[transition-state theory on rev-vdW-DF2//r2SCAN+rVV10] amorphous SiO₂ with 4.1 OH/nm², tetrakis(dimethylamido)hafnium adsorbed on a full inhibitor layer of butyltrihydroxysilane (bound by Si(nBu)(OH)3 + H* → SiC4H11O2* + H2O; 2.8 per nm²), supercell area of 1.45 nm² (remark: not checked against measurements; one patch of a glass that a learned potential made; the slab has a lower form; with estimated vibrations): Arrhenius activation energy of molecular desorption (250 °C) = 1.09 eV, log10 of the rate constant of molecular desorption in s⁻¹ (150 °C) = 9.3, log10 of the rate constant of molecular desorption in s⁻¹ (250 °C) = 11.8
[transition-state theory on r2SCAN+rVV10] amorphous Si₃N₄ film surface with NH₂ and NH site densities of 4.3 and 4.3 nm⁻², respectively, HfCl4 adsorbed on a full inhibitor layer of acetylacetone (enol) (bound by Hacac + NH2* → C5H7O2* + NH3; 3.4 per nm²), supercell area of 1.16 nm² (remark: not checked against measurements; one patch of a glass that a learned potential made; the slab has a lower form; with estimated vibrations): Arrhenius activation energy of molecular desorption (250 °C) = 1.47 eV, log10 of the prefactor of molecular desorption in s⁻¹ (250 °C) = 18.8, log10 of the rate constant of molecular desorption in s⁻¹ (150 °C) = 1.3, log10 of the rate constant of molecular desorption in s⁻¹ (250 °C) = 4.6, log10 of the rate constant of molecular desorption in s⁻¹ (350 °C) = 6.9
[transition-state theory on r2SCAN+rVV10] clean (110) surface of tungsten, ethanol adsorbed, supercell area of 1.13 nm²: Arrhenius activation energy of molecular desorption (250 °C) = 1.04 eV, log10 of the prefactor of molecular desorption in s⁻¹ (250 °C) = 16.3, log10 of the rate constant of molecular desorption in s⁻¹ (150 °C) = 4.0, log10 of the rate constant of molecular desorption in s⁻¹ (250 °C) = 6.3, log10 of the rate constant of molecular desorption in s⁻¹ (350 °C) = 7.9, log10 of the rate constant of molecular desorption in s⁻¹ (450 °C) = 9.1